Simulation summary

| Formula | Space group | System | Functional | Remark | Surface energy [J/m2] | experiment |
|---|---|---|---|---|---|---|
| Sr2N(11-20) surface | R-3m | 3.8 Å slab | DFT-PBE | doubtful: it includes the strain energy of another functional's geometry | 0.4 | - |
| zinc-blende InP(110) surface | F-43m | 6.3 Å slab | DFT-r2SCAN | doubtful: it includes the strain energy of another functional's geometry | 0.8 | surface energy = 0.86 J/m² (single crystal, (110) face, indentation bend fracture) |
| Ga2AlAs3 | Imm2 | (010) surface, 12.1 Å film | DFT-PBEsol | - | 0.7 | - |
| TiSi(010) surface | Cmmm | 8.2 Å slab | MACE-MPA-0 (machine-learned potential) | - | 1.2 | - |
| NiAl2(10-10) surface | P-3m1 | 12.0 Å slab | EAM (force field) | - | 1.3 | - |
| K2BiSbTe4(010) surface | C2/m | 6.7 Å slab | DFT-PBEsol | - | 0.4 | - |
| Sc3InN4(110) surface | P4/mmm | 9.0 Å slab | DFT-PBEsol | - | 1.2 | - |
| CdHgS2(11-20) surface | P3m1 | 8.3 Å slab | DFT-PBEsol | - | 0.3 | - |
| HfSiTe(100) surface | P4/nmm | 5.5 Å slab | RPBE | doubtful: it includes the strain energy of another functional's geometry | 1.3 | - |
| K3Cl2Br(001) surface | Immm | 20.7 Å slab | PBE+D3 | doubtful: it includes the strain energy of another functional's geometry | 0.4 | - |
| MgPbSeTe(11-20) surface | R3m | 4.3 Å slab | DFT (LDA) | doubtful: it includes the strain energy of another functional's geometry | 0.3 | - |
| MnP-type NiSi | Pnma | (001) surface, 11.2 Å film | revPBE | doubtful: it includes the strain energy of another functional's geometry | 1.9 | - |
| Ta2WMoSi8(010) surface | Cmm2 | 8.0 Å slab | DFT-PBEsol | - | 2.4 | - |
| Zr3CN2 | P-3m1 | (10-10) surface, 8.5 Å film | PET-MAD-S 1.6 (machine-learned potential) | - | 2.9 | - |
| columbite-type SnO2(100) surface | - | 9.6 Å slab | PBE+rVV10L | doubtful: it includes the strain energy of another functional's geometry | 1.8 | - |
| PdNiSi2 | P21/m | (010) surface, 10.2 Å film | SevenNet-0 (machine-learned potential) | - | 1.1 | - |
| MgZnTe2(11-20) surface | P3m1 | 4.4 Å slab | PET-MAD-S 1.6 (machine-learned potential) | - | 0.3 | - |
| monoclinic HfO2 | P21/c | (001) surface, 7.9 Å film | RPBE | doubtful: it includes the strain energy of another functional's geometry | 1.1 | - |
| trigonal Te(0001) surface | - | 15.9 Å slab | DFT-r2SCAN | doubtful: it includes the strain energy of another functional's geometry | 0.5 | - |
| CaLaCu4Ge4 | C2/m | (010) surface, 6.3 Å film | DFT-PBE | - | 1.1 | - |
| MgCdS2(11-20) surface | P3m1 | 4.1 Å slab | PET-OMAD-S (machine-learned potential) | - | 0.4 | - |
| NbW2 | I4/mmm | (100) surface, 6.4 Å film | PET-MAD-S 1.6 (machine-learned potential) | - | 3.5 | - |
| Cs2ZrI6(111) surface | Fm-3m | 20.0 Å slab | DFT-PBEsol | - | 0.1 | - |
| SnGeSeTe(11-20) surface | R3m | 4.2 Å slab | DFT-PBEsol | - | 0.3 | - |